Computed values

With rev-vdW-DF2, we obtain for the NiSi(010) slab with one Mg atom substituted at the Ni site 3.3 Å below its Ni/Si-terminated surface (axes b < a < c) (remark: this method missed its lab check on pure metals) a formation energy of substitutional Mg on the Ni site, referenced to solid Mg and ferromagnetic solid Ni of 2.37 eV and an energy of the impurity at this site relative to the same kind of site 5.0 Å deep (negative means more stable here) of -0.11 eV.
With r2SCAN+rVV10//rev-vdW-DF2, we obtain for HCOOH(ads) → COOH(ads) + H(ads) on Ru(0001) at a Cl precoverage of 5.9 nm⁻² (1.02 nm² cell) (remark: the same calculation in rev-vdW-DF2 missed its lab check on clean surfaces' barriers) an energy barrier for the surface reaction from the adsorbed initial state of 0.76 eV, a transition-state energy relative to the separately adsorbed products of 1.04 eV and a change in transition-state energy from the clean surface, with both energies relative to the gas of 0.69 eV.